Calculated properties

* AgBSe2 [I-42d, #122]: derived from the Wannier-Mott model (on r2SCAN's masses and permittivity) and from G0W0 from r2SCAN lowest singlet exciton binding energy as a fraction of the minimum direct G0W0 band gap 1.35 %